Computed values

PBE+D3(BJ) gives Si₅C₃Ge₂ (I-4m2, No. 119) a density of states within about 0.4 eV of the Fermi energy of 0.208 states/eV per atom.

GGA-PBEsol predicts that cobalt monoaluminide (P4/mmm, No. 123) (with -2% equibiaxial strain applied parallel to (001)) has a density of states within about 0.4 eV of the Fermi energy of 0.441 states/eV per atom.

DFT-LDA gives the W_Mo defect in body-centered cubic molybdenum (1 out of 32) a density of states within about 0.4 eV of the Fermi energy of 0.627 states/eV per atom.

revPBE gives B2 AlRu (Pm-3m) a density of states within about 0.4 eV of the Fermi energy of 0.754 states/eV per atom.

r2SCAN+rVV10 predicts that CuCoSi₄ (R-3m, No. 166) has a density of states within about 0.4 eV of the Fermi energy of 0.260 states/eV per atom.

GGA-PBE gives the N_O defect in copper(II) oxide (P4₂/mmc, No. 131) (6.25% N doping) a density of states within about 0.4 eV of the Fermi energy of 0.554 states/eV per atom.

GGA-PBEsol predicts that Mn3Fe3SbP2 (P-6) has a density of states within about 0.4 eV of the Fermi energy of 0.636 states/eV per atom, a spin polarization near the Fermi level of -45.15 % and a largest on-site spin moment of 2.745 μ_B.

r²SCAN gives AlTi₃C (Pm-3m, No. 221) a density of states within about 0.4 eV of the Fermi energy of 0.632 states/eV per atom.

DFT-LDA gives HfMo2 (Fd-3m) a density of states within about 0.4 eV of the Fermi energy of 0.579 states/eV per atom.

DFT-LDA gives the neutral Fe_Ni defect (site 2 of 5) in Ni₈CoFe₃ (P2/m, No. 10) (24-atom supercell) a density of states within about 0.4 eV of the Fermi energy of 0.908 states/eV per atom, a spin polarization near the Fermi level of -40.75 %, a net spin magnetic moment per cell of 30.42 μ_B and a largest on-site spin moment of 2.632 μ_B.

GGA-PBE gives the neutral V_C defect in Hf₂CSn MAX phase (32-atom supercell) (remark: doubtful) a density of states within about 0.4 eV of the Fermi energy of 0.391 states/eV per atom.

GGA-PBEsol gives SnSi₅C₄Ge₂ (P3m1, No. 156) a density of states within about 0.4 eV of the Fermi energy of 0.186 states/eV per atom.